Simulation summary

SnGe7Se8 (Cm, no. 8) by rev-vdW-DF2 => volume per atom 24.1 Å3/atom
NiPtSi4 (P4/mmm, no. 123) by PBEsol => volume per atom 14.5 Å3/atom